Task: estimate the DFT (PBEsol) result for Sc4TiIn5 [P4/mmm] (remark: doubtful: two programs disagree under PBEsol).
Answer: magnetic moment per atom 0.2 μ_B/atom

Task: estimate the HLE16 result for a (001) slab of lithium aluminum hydride LiAlH4 [#88] (film thickness 5.2 Å).
Answer: calculated energy band gap 5.6 eV